{"compound": "AgHgF7", "space_group": "C2/c", "method": "PBE", "cell volume per atom [A^3/atom]": 20.9}